Calculated properties

## KBa2BiO5 (Immm, no. 71)
HSE06 hybrid DFT results
longest distance from Bi to its first shell of neighbours: 2.136 Å

## AgBi2S3Cl (P2_1/m, no. 11), +1% (001) biaxial strain
DFT (PBEsol) results
longest distance from Bi to its first shell of neighbours: 3.231 Å
strain normal to the (001) plane: -1.142 %

## Li2Ba2BiSb (Imma, no. 74), +2% (001) biaxial strain
HSE06 hybrid DFT results
longest distance from Bi to its first shell of neighbours: 3.019 Å
strain normal to the (001) plane: -1.526 %

## low-temperature monoclinic BaBiO3 (P2_1/c, no. 14), +2% (001) biaxial strain
r2SCAN meta-GGA results
longest distance from Bi to its first shell of neighbours: 2.350 Å
strain normal to the (001) plane: -1.314 %

## Bi (Pnma), at 2 GPa
DFT (PBEsol) results
longest distance from Bi to its first shell of neighbours: 3.237 Å
change in volume: -5.592 %

## Ti2BiSb3 (Fmm2, no. 42)
r2SCAN meta-GGA results
longest distance from Bi to its first shell of neighbours: 2.974 Å

## BiAs3Se6 (P21/m), -1.5% biaxial strain in the (001) plane
HSE06 hybrid DFT results
longest distance from Bi to its first shell of neighbours: 3.773 Å

## BiSe2 (C2/m, no. 12), uniaxially strained by -2.4% along [010]
HSE06+D3 results
longest distance from Bi to its first shell of neighbours: 2.977 Å
mean transverse strain: 0.539 %

## Au6Sn2Bi3Sb (Amm2, no. 38), uniaxially strained by -1.6% along [001]
r2SCAN meta-GGA results
longest distance from Bi to its first shell of neighbours: 3.047 Å
mean transverse strain: 0.273 %

## BiO2 (C2/c, no. 15), -1.5% (100) biaxial strain
HSE06 hybrid DFT results
longest distance from Bi to its first shell of neighbours: 2.304 Å
strain normal to the (100) plane: 0.483 %

## Pd3Bi2Se2 (C2/m, no. 12), uniaxially strained by -1.5% along [001]
r2SCAN meta-GGA results
longest distance from Bi to its first shell of neighbours: 3.067 Å
mean transverse strain: 0.562 %

## Bi3As5Te6 (Pm), -1% biaxial strain in the (001) plane
r2SCAN meta-GGA results
longest distance from Bi to its first shell of neighbours: 3.226 Å
strain normal to the (001) plane: 1.581 %